DFT results

At the HSE06//r2SCAN+rVV10 level, initially bare Si(100), with buckled dimers (p(2×2)), after adsorbing 16.9 F per nm² (1.18 nm² cell) (remark: a rebuilt layer, which a real surface needn't reach; r2SCAN+rVV10 missed its lab check on level shifts) shows a shift of the vacuum level from the unmodified surface, relative to the potential deep in the slab of 1.40 eV.